First-principles data

| formula | space group | method | cell volume per atom [Å³ per atom] |
|---|---|---|---|
| Ta2TiCN2 | Pm, no. 6 | MACE-MPA-0 (machine-learned potential) | 11.4 |